Q: What does DFT (PBEsol) give for Mg4ZnSe5 (magnesium zinc selenide) [R3m]?
A: The bulk modulus is 50 GPa.

Q: What does DFT (PBEsol) give for Ti3W2Ru intermetallic [P4/mmm]?
A: The bulk modulus is 214 GPa.

Task: estimate the DFT (PBEsol) result for Ba4PoTe3 [Pm-3m].
Answer: bulk modulus 31 GPa

Q: What does DFT (PBEsol) give for Sc3N2S [Immm]?
A: The bulk modulus is 159 GPa.